First-principles data

With LAK on r²SCAN geometries, we obtain for an O atom (bonded to 4 In; 3.42 Å from the defect) at interstitial H (charge -1; as H on metal; nearest metals In at 1.8 Å, In at 3.1 Å, In at 3.4 Å, In at 3.5 Å and In at 3.5 Å) in amorphous In-Ga-Zn-O (In:Ga:Zn = 4:1:1) (remark: such values missed their lab check; a learned potential made the glass; usually not the lowest form at this charge) a ¹⁷O quadrupole coupling C_Q (eQV_zz/h) of 3.30 MHz. Calculations on Bi_N at the (111) intrinsic stacking fault in AlN (aluminum nitride) [F-43m, #216] (charge state 0, relative to its bulk site) with HSE06 on r²SCAN geometries (VASP) (remark: not checked against measurements) yield a segregation energy E_seg (negative if favourable) in locally hexagonal stacking, 0.3 Å from the fault centre on the anion-face side of 0.359 eV, a relative energy of the site with local hexagonal stacking 2.2 Å from the fault midplane on the cation-face side of 0.081 eV and an E_site at d = 4.7 Å from the fault center (cation-face side, cubic layer) of -0.165 eV. Calculations on aqueous H2O2 oxidation of the Ge–H bond in the SiGe model cluster Ge(SiH3)(OH)2–H (microsolvated by 3 additional waters, etchant at 1 mol L⁻¹, alternative to the lowest-energy path found, oxidation in a single step) with r²SCAN-D4/SMD//B3LYP-D4 (remark: this method missed its lab check; ωB97M-V's barriers for Ge and SiGe are far above those from measured etch rates) yield an effective activation Gibbs energy at 25 °C (maximum rise above the lowest preceding minimum, reactants included) of 79.3 kJ mol⁻¹. Calculations on a substitutional barium impurity in diamond cubic silicon (+1 charge state, spin 1/2, Ba relaxed off-center) with r2SCAN yield an interatomic distance from Ba to each of its 2 nearest Si among the neighbours of Ba and of its original site of 3.00 angstrom, an interatomic distance from Ba to its 3rd nearest Si among the neighbours of Ba and of its original site of 3.12 angstrom and a barium–silicon separation for the 4th closest Si in the combined coordination environment of Ba and its unrelaxed site of 3.14 angstrom. With rev-vdW-DF2, we obtain for RhF4* → RhF3* + F* on C-precovered Al/Rh-terminated RhAl(110) (7.9 C/nm²) (1.01 nm² surface supercell) (remark: this method missed its lab check on clean surfaces' barriers; the surface itself rearranges; the layer rearranges into a lower form than its reference; the layer has a lower arrangement that the search missed; counts from the reactant's rearranged layer; may include a further rebuilding of the surface; the layer is metastable; no saddle was found on the path; further bonds break past the saddle) a forward barrier on the proposed reaction coordinate, measured from the adsorbed reactant of 0.00 eV. Calculations on one impact of a neutral 25 eV Ar atom on clean monoclinic HfO2(-111) surface (30° from the surface normal, b = 0.55 Å from Hf (1.2 Å below top) and b = 1.68 Å from O (0.6 Å below top), T_slab = 0 K, at the peak-force instant of the projectile) with PBEsol on r²SCAN geometries (remark: not checked against measurements; one trajectory, not a mean) yield a P.E. w.r.t. the resting slab and a non-interacting projectile of 18.26 eV. With r²SCAN on HSE06 geometries, we obtain for a pair made of a substitutional fluorine impurity at the oxygen site and a substitutional yttrium impurity at the aluminum site in sapphire (alumina) (charge 0, spin 1/2, about C1 symmetry, nucleus: Al with 6 O at 1.77 to 2.00 Å, 3.6 Å from the atom with the most spin) (remark: this charge is never the stable one) a ²⁷Al quadrupolar coupling constant of -7.59 MHz and a local spin population from Voronoi analysis of 0.006 electrons. With r²SCAN+rVV10, we obtain for the polar Pca2₁ phase of HfO2 with 6.25 cat.% Y and 6.25 cat.% Ta ((001) film with ε_xx = ε_yy = +2% in the film plane, one Hf28Y2Ta2O64 SQS supercell, homogeneous reversal, former spacer layers carrying the polarization afterwards and former polar layers acting as spacers) a mean anion shift relative to the cation sublattice of 0.521 angstrom and a mean effective charge of an anion over its switching displacement of -1.87 e. Calculations on a substitutional titanium impurity at the hafnium site in HfSiO4 (hafnium silicate) [I41/amd, #141] (charge -2, spin 1, about Cs symmetry, nucleus: Hf with 8 O at 2.06 to 2.36 Å, 3.51 Å from the atom with the most spin) with PBEsol on HSE06 geometries yield a local spin population from Voronoi analysis of 0.009 electrons. With r²SCAN+rVV10, we obtain for a substrate-free ultrathin film of anatase-type TiO2 (parent space group I41/amd, (100) orientation, 8 cation layers) (2×1 supercell, 3 × (O adsorbed as peroxide) per 72 Å² cell on each surface) (remark: not checked against measurements) a surface stress σ_s parallel to the 7.55 Å side of the cell (+ tensile, − compressive) of 0.82 N/m, a surface stress ⊥ 7.55 Å cell edge (+ tensile, − compressive) of 0.11 N/m and a shear surface stress abs(f_12) (axis 1 along the 7.55 Å lattice vector) of 0.00 N/m. Calculations on a Zn atom (bonded to 4 O and 1 H; to 4 O without the defect; 1.79 Å from the defect) at interstitial H (charge -1; as H on metal; nearest metals Zn at 1.6 Å, Zn at 1.8 Å, Zn at 2.5 Å, In at 2.9 Å and Zn at 3.3 Å) in amorphous indium zinc oxide with an atomic In:Zn ratio of 1:2 with r2SCAN (remark: not checked against measurements; a learned potential made the glass; usually not the lowest form at this charge; without the cell's charged background, about 0.2 eV higher per unit of positive charge; with the core hole its sign may differ) yield an initial-state zinc 1s core-electron binding energy minus its mean value in the film without defects of 0.01 eV and a Zn 1s binding energy shift in the initial-state approximation, relative to the same atom without the defect of -0.03 eV. Calculations on the dissociation step *SiH2N(CH3)2 → *N(CH3)2 + *SiH2 on the (0001) facet of Ti5Si3 terminated by both Si and Ti with harmonic transition-state theory on optB88-vdW//rev-vdW-DF2 (remark: the same calculation in rev-vdW-DF2 missed its lab check on barriers; the program warned about an electronic state) yield a log10 k_f(200 °C) in s⁻¹ of 1.4, a log10 k_f(300 °C) in s⁻¹ of 3.5, a log10 k_f(400 °C) in s⁻¹ of 5.0 and a 300 °C reverse rate constant per site at unit coverages, log10(k/s⁻¹) of 4.5. Calculations on the etch step (*As)2(*Br)2InBr → the surface without it + InBr3(g) (InBr3 leaving; once the site has reacted with 3 Br2) on clean In0.5Ga0.5As(110) surface (surface unit cell of 1.46 nm²) with r²SCAN+rVV10 (remark: the alloy is an ordered stand-in; the saddle covers only part of the step) yield a ΔE_ZPE for the activation barrier of -0.01 eV. With r²SCAN ΔSCF on r²SCAN+rVV10 geometries, we obtain for a surface N atom (bonded to 5 Ti, and to Al of the adsorbate; level with the adsorbate-free surface's top heavy atom) beside the adsorbed product of the step AlMe2Cl → AlMeCl* + Me* on bare TiN(100) (coverage 0.86 per nm²) (remark: its lab check passed, but had no case like this; the program warned about the relaxation's electronic state; the product may have lower forms) an E_B(N 1s) (E_F = 0, calibrated to one experimental line) of 397.08 eV, a N 1s chemical shift referenced to the substrate's own N 1s line of -0.13 eV, a N 1s core-level shift excluding final-state screening, relative to the same line of the substrate of -0.16 eV and a core-hole screening contribution to the N 1s BE shift relative to the substrate signal of 0.03 eV. With BEEF-vdW on rev-vdW-DF2 geometries, we obtain for an ordered monolayer of the phosphonic acid C12H11O3P (R-PO(OH)2 → RPO3H* + H*, R = biphenyl-4-yl, H* on a surface anion) on pristine GaN(10-10) (surface density 2.43 molecules per nm², 2 in each cell) (remark: this kind of calculation missed its lab check; such changes were mostly too negative; protons moved, so the layer isn't quite the equation's product) a coating-induced vacuum level shift without band bending of 1.25 eV. Calculations on the reaction Al(CH3)* → Al* + CH3* on Al-terminated Al3Ti(110) precovered with 5.7 Al(CH3) per nm² (1.4 nm² surface supercell) with harmonic transition-state theory on RPBE//rev-vdW-DF2 (remark: the layer rearranges into a lower form than its reference; the layer has a lower arrangement that the search missed; the barrier may be too high, as the path starts above the reactants' lowest state; the saddle has no imaginary mode on a rigid slab; the search may have missed a lower arrangement of the layer) yield a 300 °C reverse rate constant per site at unit coverages, log10(k/s⁻¹) of 7.2. With PBEsol ΔSCF on r²SCAN+rVV10 geometries, we obtain for a Ga atom (bonded to O and 2 C, and to O of the surface) of intact adsorbed GaMe2(OiPr) on (101) surface of α-cristobalite SiO2 with a single-silanol density of 4.9 nm⁻² (adsorbed at a surface density of 0.61 × 10¹⁴ per cm²) (remark: its lab check passed, but had no case like this; its calibration, in a metal, may not carry over) a BE(Ga 2p3/2) relative to E_vac of the surface prior to adsorption (single-line experimental calibration) of 1122.91 eV. With PBEsol ΔSCF on r²SCAN+rVV10 geometries, we obtain for a C atom (bonded to H and 2 C, and to Ir of the surface; C-C 1.44 to 1.48 Å, C-surface Ir 2.21 Å) of intact adsorbed (1,3-cyclohexadiene)(methylcyclopentadienyl)iridium on bare Ir(111) (coverage 0.98 per nm²) (remark: not checked against measurements; partly dissociated, with a bond stretched by over 18%) a core-level C 1s binding-energy shift (relative to C bonded to H, 2 C and Ir in gaseous Ir(MeCp)(chd), 1.42, 1.43 and 2.27 Å from its heavy neighbours, after adding the adsorbate-free surface's work function) of -0.24 eV. Calculations on an O atom (bonded to 3 Ga at 1.85 to 1.95 Å) (the highest in coupling of 4 such) in Ga2O3 with an amorphous structure (quenched, defect-free, sample ID 7) with LAK on r²SCAN geometries (remark: such values missed their lab check; a learned potential made the glass) yield a ¹⁷O quadrupole coupling C_Q (eQV_zz/h) of 5.50 MHz. With r2SCAN, we obtain for an O atom (bonded to 1 Ga and 2 Zn; 3.57 Å from the defect) at interstitial H (charge +1; as a hydroxyl; nearest metals Zn at 2.4 Å, Ga at 2.4 Å, Zn at 2.4 Å, Ga at 2.6 Å and Zn at 3.0 Å) in amorphous gallium zinc oxide with an atomic Ga:Zn ratio of 1:1 (remark: such values missed their lab check; a learned potential made the glass) a ¹⁷O quadrupole coupling C_Q (eQV_zz/h) of 5.23 MHz and an asymmetry parameter η of the electric field gradient tensor of 0.74. With harmonic transition-state theory on r²SCAN+rVV10//rev-vdW-DF2, we obtain for the reaction Hf(NH2)CpCl2* → HfCp(NH)Cl2* + H* on Hf/N-terminated HfN(100) (remark: the same calculation in rev-vdW-DF2 missed its lab check on barriers; the barrier may be too low, as DFT didn't follow the whole path) a log10 k_f(200 °C) in s⁻¹ of 0.9, a log10 k_f(300 °C) in s⁻¹ of 3.1, a log10 k_f(400 °C) in s⁻¹ of 4.7 and a 300 °C reverse rate constant per site at unit coverages, log10(k/s⁻¹) of -1.2. With PBEsol, we obtain for the band of the symmetric N-H stretch of NH2 bonded to Hf (the lower in wavenumber of 2 such; one mode per cell) at the reacting site after the step N-HfCl2(NH2)* + NH3 → N-HfCl(NH2)2* + HCl (earlier: HfCl4 binds at N-H and loses Cl as HCl, then NH3 replaces the grafted group's Cl with NH2, releasing HCl) on β-Si3N4(0001) with 6.0 NH2 and 6.0 NH per nm² (1.5 nm² cell) (remark: not checked against measurements; the product may have lower forms) an IR intensity per cell with the field normal to the surface of 0.1 km/mol. Calculations on an ordered alloy with magnesium at a site fraction x = 1/16 on the germanium sublattice of Ge (germanium) [Fd-3m, #227] (neutral Ge15Mg supercell, space group F-43m, uniaxial tension along [111], all other stress components relaxed) with r2SCAN yield a transverse strain ε_[1-10] under an applied tensile strain of 1% of -0.2 %, a transverse strain ε_[1-10] under an applied tensile strain of 2.5% of -0.7 %, a transverse strain ε_[1-10] under an applied tensile strain of 5% of -1.3 %, a transverse strain ε_[1-10] under an applied tensile strain of 7.5% of -1.8 %, a transverse strain ε_[1-10] under an applied tensile strain of 10% of -2.1 % and a transverse strain ε_[1-10] under an applied tensile strain of 12.5% of -2.4 %. Calculations on the reaction Ni(cyclo[CCHCHCHCH])(CH2CHCH2)* → Ni(CH2CHCH2)* + cyclo[CCHCHCHCH]* on Al-terminated NiAl(100) with r²SCAN+rVV10//rev-vdW-DF2 (remark: the same calculation in rev-vdW-DF2 missed its lab check; an adsorbate's ring lies on the surface, and has nearly left its metal; the saddle has no imaginary mode on a rigid slab; close to its periodic image, so may depend on the cell's size) yield an E_a from the adsorbed reactant of 0.77 eV.